Calculated properties

MgZn7SeTe7 (Pmm2) | PET-OMat-S (machine-learned potential) | formation energy: -0.56 eV per atom
ilmenite-type magnesium metagermanate (R3̄) | DFT (PBEsol) | formation energy: -2.24 eV per atom [experiment: MgGeO3 (phase not stated): formation enthalpy -1208.3 kJ/mol (298 K)]